Calculated properties

alpha-quartz SiO2, -0.8% equibiaxial strain in (0001) by PW91 (remark: doubtful: it includes the strain energy of another functional's geometry) => energy relative to the unstrained cell 4.662 meV/atom
Ni3Sn2Bi2 (#12), -2% equibiaxial strain in (010) by GGA-PBEsol => energy relative to the unstrained cell 6.528 meV/atom, mean in-plane stress, positive in tension -2.973 GPa
Ti7V (#187), +2% equibiaxial strain in (0001) by MACE-MPA-0 (machine-learned potential) => energy relative to the unstrained cell 9.022 meV/atom, mean in-plane stress, positive in tension 4.244 GPa
MnSn2 (#140), -2.25% biaxial strain in (100), no Poisson relaxation by GGA-PBEsol (remark: doubtful) => energy relative to the unstrained cell 16.15 meV/atom
Fe3Ni2 (#12), uniaxial [001] strain of -2.25%, laterally clamped by MEAM (force field) => energy relative to the unstrained cell 6.149 meV/atom, uniaxial stress, positive in tension -7.787 GPa
MnFePtNi9 (#99), under +1.2% shear between [110] and [001] by PET-OMat-S (machine-learned potential) => energy relative to the unstrained cell 0.622 meV/atom, shear stress 1.459 GPa
CdZn5S4Se2 (P3m1), +1.6% uniaxial strain along [1-100], other dimensions held by Stillinger-Weber (force field) => energy relative to the unstrained cell 2.147 meV/atom, uniaxial stress, positive in tension 1.996 GPa
Pb4C3Ge (#215), uniaxially strained by -0.75% along [110] by PET-MAD-S 1.6 (machine-learned potential) => energy relative to the unstrained cell 0.314 meV/atom, uniaxial stress, positive in tension -0.651 GPa
Si2GeO6 (C2), +2.4% biaxial strain in the (001) plane, other dimensions held by rigid-ion Morse (force field) => energy relative to the unstrained cell 3.503 meV/atom, mean in-plane stress, positive in tension 1.616 GPa
GaBiO4 (#152), +1.5% equibiaxial strain in (0001) by GGA-PBE => energy relative to the unstrained cell 0.365 meV/atom, mean in-plane stress, positive in tension 0.483 GPa
InAl2As3 (#21), uniaxially strained by +0.8% along [010] by MACE-MPA-0+D3(BJ) (machine-learned potential) => energy relative to the unstrained cell 0.204 meV/atom, uniaxial stress, positive in tension 0.337 GPa
Na2CaOF2 (#123), -1% equibiaxial strain in (001) by GGA-PBEsol => energy relative to the unstrained cell 1.464 meV/atom, mean in-plane stress, positive in tension -1.130 GPa
tetragonal perovskite BaTiO3, +0.5% equibiaxial strain in (100) by WC => energy relative to the unstrained cell 0.510 meV/atom, mean in-plane stress, positive in tension 1.244 GPa
ordered In0.5Ga0.5P0.625As0.375 (#8), uniaxially strained by +0.8% along [010] by SevenNet-l3i5 (machine-learned potential) => energy relative to the unstrained cell 0.438 meV/atom, uniaxial stress, positive in tension 0.712 GPa
ordered W0.5Mo0.5S2 (#160), uniaxial [1-100] strain of +1.5%, laterally clamped by PBE+D3(BJ) => energy relative to the unstrained cell 2.700 meV/atom, uniaxial stress, positive in tension 3.494 GPa
ordered YSc0.5In0.5N2 (#8), uniaxially strained by -0.75% along [100] by PET-OMAD-S (machine-learned potential) => energy relative to the unstrained cell 0.649 meV/atom, uniaxial stress, positive in tension -2.095 GPa
Sr2ZrSnO6 (#87), -1% equibiaxial strain in (110) by PET-OMat-S (machine-learned potential) => energy relative to the unstrained cell 2.904 meV/atom, mean in-plane stress, positive in tension -3.350 GPa
Ca2TiSiO6 (#123), uniaxially strained by -1.5% along [001] by rigid-ion Morse (force field) => energy relative to the unstrained cell 1.453 meV/atom, uniaxial stress, positive in tension -3.001 GPa
ordered W0.5Mo0.5S1.25Se0.75 (#156), -3% equibiaxial strain in (0001) by GFN1-xTB (tight binding) (remark: doubtful: it relaxed to a cell whose proportions differ from the given one's by over 8%) => energy relative to the unstrained cell 21.09 meV/atom, mean in-plane stress, positive in tension -6.634 GPa
MnPtNi2 (Pmmm), +0.5% uniaxial strain along [001] by PET-OMat-S (machine-learned potential) => energy relative to the unstrained cell 0.194 meV/atom, uniaxial stress, positive in tension 0.975 GPa
Cd2Sb2O7 (Fd-3m), +2% uniaxial strain along [001] by GGA-PBEsol => energy relative to the unstrained cell 3.099 meV/atom, uniaxial stress, positive in tension 4.175 GPa
ordered BaZr0.5Ti0.5O3 (#225), uniaxially strained by +2% along [001] by PET-OMAD-S (machine-learned potential) => energy relative to the unstrained cell 3.974 meV/atom, uniaxial stress, positive in tension 4.625 GPa
GeSi2 (#8), -0.75% equibiaxial strain in (001) by GFN1-xTB (tight binding) => energy relative to the unstrained cell 1.095 meV/atom, mean in-plane stress, positive in tension -1.025 GPa
Zr5C2N3 (#166), -0.75% equibiaxial strain in (0001) by PET-MAD-S 1.6 (machine-learned potential) => energy relative to the unstrained cell 1.961 meV/atom, mean in-plane stress, positive in tension -3.352 GPa